monoclinic GST225 (Cm), (010) slab, 12.0 Å film; AM05; ionization potential (IP) 4.44 eV